| Compound | Symmetry | Case | Theory | Remark | Result |
|---|---|---|---|---|---|
| Ni$_2$GaAs | Pmc2$_1$ | (001)-plane biaxial strain: +1% | DFT-PBEsol | - | largest Ga–ligand distance in the first coordination shell 2.525 Å; lattice strain perpendicular to the (001) planes -1.155 % |
| ZrNb$_7$ | P2/m | (100)-plane biaxial strain: -2.25% | DFT-PBEsol | - | mean density of states in a window of roughly ±0.2 eV centred on E$_F$ 1.472 states/eV per atom; average in-plane stress (σ$_{xx}$ + σ$_{yy}$)/2 (tensile > 0) -2.881 GPa |
| Ga2AlAs3 | I-4m2 | - | DFT-PBE | - | length of lattice vector a 4.063 Å; c-axis lattice parameter 17.22 Å; ρ$_{calc}$ 4.572 g/cc; average nearest-neighbor distance 2.485 Å |
| ordered Ga$_{0.5}$Al$_{0.5}$Sb | R3m | (0001)-plane biaxial strain: -2.4% | PET-OMAD-S (machine-learned potential) | without LO-TO splitting | ω$_{max}$(Γ) 324 1/cm |
| CaBeO4 | P21/c | - | DFT-PBEsol | - | bulk modulus K 135 GPa |
| La$_8$S | P-62m | - | WC | - | mean density of states in a window of roughly ±0.2 eV centred on E$_F$ 1.340 states/eV per atom |
| LiRh$_2$As | Fm-3m | pressure: 12 GPa | PET-OMat-S (machine-learned potential) | - | mean atomic volume 12 Å³/atom |
| ordered Ga$_{0.5}$Al$_{0.5}$P | P-4m2 | (110)-plane biaxial strain: +2.4% | DFT-PBEsol | - | strain energy E$_s$ 9.033 meV per atom; average in-plane stress (σ$_{xx}$ + σ$_{yy}$)/2 (tensile > 0) 2.961 GPa |
| ordered In$_{0.5}$Ga$_{0.5}$P$_{0.5}$Sb$_{0.5}$ | P222$_1$ | lattice fixed to that of InGaAsSb | DFT-PBE | - | average nearest-neighbor distance 2.612 Å; average distance from the P site to its 4 nearest neighbors 2.601 Å |
| GaBP$_2$ | R3m | +1% [0001] uniaxial strain | HSE06@PBE | - | calculated direct gap E$_g$,dir 2.143 eV |
| ordered CoGe$_{0.25}$Si$_{0.75}$ | P2$_1$ | +1.5% [001] uniaxial strain | DFT-PBEsol | - | mean density of states in a window of roughly ±0.4 eV centred on E$_F$ 0.377 states/eV per atom; strain energy E$_s$ 2.145 meV per atom; longitudinal stress in uniaxial tension (+) or compression (−) 4.254 GPa |
| Hg4SSe2Te | Cm | - | HSE03 | - | calculated bandgap 0.0 eV |